| Formula | Symmetry | Case | Method | Remark | Result |
|---|---|---|---|---|---|
| rhombohedral Mn3C2 | R-3c | Cl interstitial defect (Cl_i) | r²SCAN | - | volume that one added Cl atom takes up 19.2 Å³; change of the cell's net moment with one Cl atom added 1.36 μB |
| rhombohedral TiTaC2 | R-3m | neutral C vacancy defect (Vac_C) | r²SCAN | - | change of the net moment by a vacancy 0.00 μB |
| β-DyAl3 | R-3m | (01-15) facet | r²SCAN | - | surface energy 1.3 J/m² |
| hexagonal MgPdAl | P6_3/mmc | - | r²SCAN | - | energy of formation -0.6 eV per atom |
| orthorhombic La3Co4Si4 | Immm | (105) facet | r²SCAN | - | work function 3.8 eV |
| tetragonal YCu2Zn9 | I4_1/amd | - | GGA-PBEsol | - | density 7.70 g/cm³; energy above competing phases -6 meV/atom; states at Fermi level 0.23 per eV per atom |
| Lu3NbO7 | C2221 | - | r²SCAN | - | bulk modulus 159 GPa |
| Ba4Pd3Cu | Pmm2 | - | r²SCAN+rVV10 | - | density 6.40 g/cm³; energy above competing phases 19 meV/atom; cohesive energy 3.72 eV/atom; states at Fermi level 0.46 per eV per atom |
| tetragonal PbLa5Te4 | I4/m | - | r²SCAN+rVV10 | - | shear modulus 29 GPa; Young's modulus 75 GPa |
| O1-LiTiS2 | - | - | r²SCAN | the magnetic order is undecided | largest atomic moment 0.67 μB; magnetisation 0.16 T; size of the spin polarisation at Fermi level 37 %; lead of parallel spins over the best other order 2 meV per magnetic atom |
| RbTaO3 | R-3 | - | HSE | - | net moment 0.0 μB per atom |
| tetragonal TiW8 | I4/mmm | - | r²SCAN | - | density 17.67 g/cm³; energy above competing phases 0 meV/atom; cohesive energy 7.66 eV/atom; states at Fermi level 0.31 per eV per atom |
| monoclinic Sc5N4 | C2/m | - | r²SCAN | - | energy of formation -1.9 eV per atom |
| orthorhombic YGaS3 | Cmcm | (021) facet | r²SCAN+rVV10 | - | surface energy 0.6 J/m² |
| tetragonal Ag2AlBO4 | I-4 | - | the study of doping limits (r²SCAN, against HSE06's band edges) | - | n-type doping limit below the conduction-band bottom 0.77 eV; p-type doping limit above the valence-band top -0.13 eV |
| rhombohedral AlSiTe | R-3m | (0001) facet | r²SCAN | - | surface energy 0.0 J/m² |